Compound; System; Theory; Remark; Result
otherwise clean Si(001)-2×1, strained by −3.0% in its plane; "reaction SiH3* → SiH2* + H* (decomposition of an adsorbed fragment; the group's H moves to a surface Si atom that is three or more bonds from its site, and its Si atom bonds to a surface Si atom that is two bonds from its site) at the two atoms of one dimer (Si-SiH3 and Si-H), 2.22 nm² cell"; rev-vdW-DF2//r2SCAN+rVV10; not checked against measurements; reaction energy for forming the product at the most favorable site found -0.81 eV
surface reaction Al(CH₃)₃Cl(ads) + Ti(CH₃)Cl₂(ads) → Ti(CH₃)₂Cl₂(ads) + Al(CH₃)₂Cl(ads) on Al-terminated Al₃Ti(110); -; optB88-vdW//rev-vdW-DF2; "this method puts whole depositions too far uphill; an adsorbate has partly split"; ΔE_r (each adsorbed species calculated separately) -0.50 eV
reaction Mo(N(CH3)2)(NH2)* + H* → Mo(NH2)* + HN(CH3)2* on Mo/N-terminated β-Mo2N(001); -; r2SCAN+rVV10//rev-vdW-DF2; this method puts whole depositions too far uphill; ΔE_r (each adsorbed species calculated separately) 1.01 eV
vitreous Hf₂Si₂O₅N₂; reaction Si-N + HF → Si-F + H-N of one molecule with one Si-N bond, at one 1.78 Å bond picked for a low transition state and for a low product, with the attacked Si bonded to 3 O and 1 N, and the leaving N to 3 Si at angles of 116° and 120° to the bond; r2SCAN on r2SCAN+rVV10 geometries; "the same calculation in r2SCAN+rVV10 missed its lab check on reaction energies; a learned potential made the glass; the search is unsure in glasses with a metal; the molecule splits at another bond first"; ΔE_rxn (vs. free molecule + empty glass, negative = favourable) -2.45 eV
reaction Mo(acac)2* + O* → Mo(acac)* + CH3C(O)2CHC(CH3)O* on Mo(110); acac: acetylacetonate; r2SCAN+rVV10//rev-vdW-DF2; this method puts whole depositions too far uphill; ΔE_r (each adsorbed species calculated separately) 1.69 eV
the reaction Ti(N(CH3)2)2(NH3)Cl* → Ti(N(CH3)2)2Cl* + NH3* on N/Ti-terminated TiN(100); -; rev-vdW-DF2; this method puts whole depositions too far uphill; ΔE_r (each adsorbed species calculated separately) -0.01 eV
the reaction CH3N* → CH2N* + H* on Si-terminated Mo5Si3(110); -; r2SCAN+rVV10//rev-vdW-DF2; not checked against measurements; ΔE_r (each adsorbed species calculated separately) 0.29 eV
reaction H₂* + Cl* → HCl* + H* on Co(0001); -; RPBE//rev-vdW-DF2; not checked against measurements; ΔE_r (each adsorbed species calculated separately) 0.80 eV
F-terminated α-Al₂O₃(0001) (15.3 F/nm²); "ligand transfer F* + BCl3 → Cl* + BFCl2, which hands Cl to a top Al atom (originally bonded to 3 O and 3 F; already with 2 Cl in place of as many F), lateral cell area of 1.37 nm²"; r2SCAN+rVV10; "not checked against measurements; a state may be metastable"; reaction energy with the surface in its lowest-energy configuration found, separated reactants to separated products 0.83 eV
cleavage of CH₃NH₂* into CH₃* and NH₂* on PtSi(011) terminated by Si (axis convention b < a < c); -; optB88-vdW//rev-vdW-DF2; not checked against measurements; ΔE_r (each adsorbed species calculated separately) -1.29 eV
the reaction Al(CH3)ClF* → AlClF* + CH3* on Al-terminated Al3Ta(110); -; r2SCAN+rVV10//rev-vdW-DF2; this method puts whole depositions too far uphill; ΔE_r (each adsorbed species calculated separately) 0.83 eV
reaction Ta(N(CH3)2)5(NH2)* → Ta(N(CH3)2)4(NH2)* + N(CH3)2* on N-terminated ε-TaN(10-11); -; RPBE//rev-vdW-DF2; this method puts whole depositions too far uphill; ΔE_r (each adsorbed species calculated separately) -2.84 eV
CCC* → C2* + C* on Al-terminated γ-TiAl(110); -; rev-vdW-DF2; not checked against measurements; ΔE_r (each adsorbed species calculated separately) 0.44 eV
Al(CH₃)₂ClF + RhF₅ → Rh(CH₃)F₅ + Al(CH₃)ClF reaction with all species adsorbed on Al/Rh-terminated RhAl(110); -; r2SCAN+rVV10//rev-vdW-DF2; this method puts whole depositions too far uphill; ΔE_r (each adsorbed species calculated separately) 0.96 eV
bond scission of adsorbed CH₃C(O)NCH that gives CH₃C(O)NC* and H* on ruthenium (101̄5); -; r2SCAN+rVV10//rev-vdW-DF2; not checked against measurements; ΔE_r (each adsorbed species calculated separately) -0.60 eV
reaction Ni(iPr-dad)* → Ni(CH3CH(CH3)NCHCHNC(CH3)CH3)* + H* on Ni/Si-terminated NiSi(111); iPr-dad: 1,4-diisopropyl-1,4-diazabutadiene; RPBE//rev-vdW-DF2; this method puts whole depositions too far uphill; ΔE_r (each adsorbed species calculated separately) 0.19 eV
Cu₂O(100) with 5.6 bridging OH per 100 Å² (model for the native oxide on copper); "reaction Ru(tmm)(CO)3 → Ru(tmm)(CO)2* + CO (Ru(tmm)(CO)3 = tricarbonyl(trimethylenemethane)ruthenium) at a full inhibitor layer of bis(dimethylamino)dimethylsilane (bound by SiMe2(NMe2)2 + H* → SiC4H12N* + C2H7N; 1.4 per nm²), less one molecule per cell,, lateral cell area: 1.43 nm²"; rev-vdW-DF2//r2SCAN+rVV10; not checked against measurements; "reaction energy from the separated reactants to the adsorbed products 0.30 eV; overall energy change of reaction from isolated reactants to isolated products 0.66 eV"
Cu(100) with 3.9 Cl/nm² on the terrace; etch step *CuCl + *Cl → CuCl2(g) (the Cu is an adatom, and takes Cl from the terrace), lateral cell area of 1.01 nm²; RPBE//r2SCAN+rVV10; not checked against measurements; reaction energy with the adsorbed products as the final state -0.28 eV
bond scission of adsorbed CCHCHO that gives CCHCO* and H* on iridium (111); -; r2SCAN+rVV10//rev-vdW-DF2; not checked against measurements; ΔE_r (each adsorbed species calculated separately) -0.07 eV
amorphous HfO₂ with 6.7 OH/nm²; "reaction [C6H6N]* + HfI4 → I* + [C6H6N]HfI3 at a full inhibitor layer of aniline (bound by aniline + OH* → C6H6N* + H2O; 4.2 per nm²), less one molecule per cell,, lateral cell area: 1.19 nm²"; r2SCAN+rVV10; "not checked against measurements; one patch of a glass that a learned potential made"; overall energy change of reaction from isolated reactants to isolated products 0.11 eV
Br* + Si₃H₈* → HBr* + SiH₃SiH₂SiH₂* on Si-terminated tetragonal MoSi₂(112); -; rev-vdW-DF2; not checked against measurements; ΔE_r (each adsorbed species calculated separately) 0.63 eV
the reaction CH3CH2CH2CH2* → CH3CH2CH2CH* + H* on W(110); -; RPBE//rev-vdW-DF2; not checked against measurements; ΔE_r (each adsorbed species calculated separately) -0.44 eV
H-covered Si(001)-(2×1) with unrebonded SB step edges, apart from the reacting sites; reaction Br* + H* → HBr(g) (recombinative desorption) at two neighbouring atoms of a step's edge (Si-Br and Ge-H), 4.73 nm² slab cell; r2SCAN+rVV10; "not checked against measurements; a state with two lone dangling bonds may have a lower, spin-polarized form; its electronic state is in doubt"; ΔE to the non-interacting products (reaction energy) 2.88 eV
hydrogenated amorphous silicon carbonitride (SiCN:H) with 39% H (modelled as Si36N22C28H54); reaction Si-CH3 + NH3 → Si-NH2 + CH4 of one molecule with one Si-CH3 bond, at one 1.87 Å bond picked as typical, with the attacked Si bonded to 1 N and 3 C, and the leaving C to 3 H and 1 Si at angles of 105°, 113° and 116° to the bond; PBE0-D3(BJ) on r2SCAN+rVV10 geometries; "the same calculation in r2SCAN+rVV10 missed its lab check on reaction energies; the glass is a bond-switching model"; E(reacted glass) + E(gas-phase by-product) − E(pristine glass) − E(gas-phase reactant) -0.75 eV
amorphous SiO2 with 4.1 OH per nm²; "reaction MoF6 → MoF5* + F* at a full inhibitor layer of butylphosphonic acid (bound by BuPO3H2 + OH* → PC4H10O3* + H2O; 3.4 per nm²), less one molecule per cell,, 1.45 nm² cell"; optB88-vdW//r2SCAN+rVV10; "not checked against measurements; one patch of a glass that a learned potential made; the slab has a lower form"; reaction energy from the separated reactants to the adsorbed products -0.27 eV
amorphous TiO₂ with 4.1 OH/nm²; "reaction O-H* + Hf(NMe2)4 → O-Hf(NMe2)3* + HNMe2 (Hf(NMe2)4 = tetrakis(dimethylamido)hafnium) at a full inhibitor layer of pyridine (bound by pyridine + H* → C5H6N*; 1.4 per nm²), lateral cell area: 1.46 nm²"; r2SCAN+rVV10; "not checked against measurements; includes a rearrangement of the surface; one patch of a glass that a learned potential made; the reference layer relaxed to a lower form"; "reaction energy from the separated reactants to the adsorbed products -2.44 eV; overall energy change of reaction from isolated reactants to isolated products -1.56 eV"
OH-terminated a-MoO₃ (4.1 OH/nm²) as a model for molybdenum native oxide; "reaction O-[C3H9Si]* + Hf(NMe2)4 → O-Hf(NMe2)3* + [C3H9Si]NMe2 (Hf(NMe2)4 = tetrakis(dimethylamido)hafnium) at a full inhibitor layer of (dimethylamino)trimethylsilane (bound by SiMe3(NMe2) + H* → SiC3H9* + C2H7N; 2.7 per nm²), less one molecule per cell,, lateral cell area: 1.46 nm²"; HSE06-D3(BJ)//r2SCAN+rVV10; "not checked against measurements; its electronic state is in doubt; may be too low, as electrons probably enter the slab's coarsely sampled conduction band; one patch of a glass that a learned potential made"; reaction energy from the separated reactants to the adsorbed products -0.53 eV
dissociation of Al(CH₃CH(CH₂)CH₃)Cl* into AlCl* and CH₃CH(CH₂)CH₃* on Al/Ir-terminated IrAl(110); -; rev-vdW-DF2; this method puts whole depositions too far uphill; ΔE_r (each adsorbed species calculated separately) -0.21 eV
decomposition of adsorbed CC(O)O to adsorbed CO₂ and adsorbed atomic carbon on the Rh(211) surface; -; r2SCAN+rVV10//rev-vdW-DF2; "not checked against measurements; the slab's lower magnetic state isn't used"; ΔE_r (each adsorbed species calculated separately) -0.57 eV
dissociation of adsorbed SiClI₂ into adsorbed SiI₂ and adsorbed Cl on the Ru/Si-terminated (110) surface of CsCl-type RuSi; -; RPBE//rev-vdW-DF2; not checked against measurements; ΔE_r (each adsorbed species calculated separately) 1.10 eV
elementary step SiF₂I₂* + * → SiFI₂* + F* on Mo₃Si(110) with Si termination; -; RPBE//rev-vdW-DF2; not checked against measurements; ΔE_r (each adsorbed species calculated separately) -0.41 eV
otherwise unpassivated Ge(001)-(2×1); "reaction SiH2Cl* → SiH2* + Cl* (decomposition of an adsorbed fragment; the group's Cl moves to a surface Ge atom that is three or more bonds from its site, and its Si atom bonds to a surface Ge atom that is two bonds from its site) at the two atoms of one dimer (Ge-SiH2Cl and Sn-Cl), 2.56 nm² slab cell"; r2SCAN+rVV10; "not checked against measurements; a state with two lone dangling bonds may have a lower, spin-polarized form; other bonds change too"; net energy change on reaction, ΔE 0.47 eV